DFT results

When a Pca2_1 HfO2 (011) slab in vacuum (8 cation layers) (polar axis ∥ c, biaxial strain ε = -3%, uncapped) is calculated with PBEsol on r2SCAN+rVV10 geometries (remark: not checked against measurements), the ΔE_bulk of the parent crystal at the same strain vs. the strain-free m-phase (P21/c) is 136.1 meV per cation.